Simulation summary

| Crystal | Symmetry | Method | Remark | E<sub>form</sub> [eV atom⁻¹] |
|---|---|---|---|---|
| orthorhombic LaZr<sub>2</sub>Sn | Cmcm, no. 63 | r2SCAN | doubtful: it includes the strain energy of another functional's geometry | -0.50 |
| trigonal Mo<sub>3</sub>IrPtAl<sub>3</sub> | P3, no. 143 | PET-OMAD-S (machine-learned potential) | - | -0.28 |